Simulation summary

[DFT-PBE] InAlO3 (space group Cc, no. 9), (010) surface plane, d_slab = 9.2 Å: conduction band minimum below the vacuum level = 4.5 eV
[DFT-PBEsol] double perovskite LiBa2ReO6, (110) surface plane, d_slab = 8.6 Å: conduction band minimum below the vacuum level = 4.0 eV